Computed values

GGA-PBE gives GaAlAs2 (space group Cm) (Cm order) an energy per atom referenced to the P1 atomic arrangement of -0.843 meV atom⁻¹.